{"formula": "CuRu₂(P₂O₇)₂", "sg": "P-1, no. 2", "case": "for T = 300 K", "xc": "DFT (r2SCAN)", "κ_lat (a axis) [W/m·K]": 5.0, "κL along b [W/m·K]": 5.1, "LTC along the c-axis [W/m·K]": 3.8}
{"formula": "tetragonal BiOBr", "case": "for T = 600 K", "xc": "r2SCAN+rVV10", "frequency below which phonons contribute 50% of κL [1/cm]": 48, "frequency below which phonons contribute 90% of κL [1/cm]": 310}
{"formula": "Zn₂HfO₄", "sg": "C2/m, no. 12", "case": "holes", "xc": "HSE06+SOC", "Seebeck coefficient at 600 K and a carrier concentration of 1e+18 cm⁻³ [uV/K]": 745, "Seebeck coefficient at 600 K and a carrier concentration of 1e+19 cm⁻³ [uV/K]": 547, "Seebeck coefficient at 600 K and a carrier concentration of 1e+20 cm⁻³ [uV/K]": 356, "Seebeck coefficient at 600 K and a carrier concentration of 1e+21 cm⁻³ [uV/K]": 193}
{"formula": "K3DySi2O7", "sg": "P63/mcm", "xc": "DFT (r2SCAN)", "remark": "without LO-TO splitting", "maximum zone-center phonon frequency (no LO-TO splitting) [1/cm]": 1060}